Computed values

When an O vacancy with added N near the interface of amorphous Al2O3 on amorphous SiO2 (1.2 Å into the amorphous Al2O3 from interface 1) is calculated with HSE06 hybrid DFT (remark: one site in one model; includes a wider rearrangement of the stack; this method missed its lab check), the thermodynamic charge-state transition energy (+2/+1) measured from the valence band top of amorphous Al2O3 is 1.72 eV and the thermodynamic charge-state transition energy (+1/0) measured from the valence band top of amorphous Al2O3 is 1.95 eV.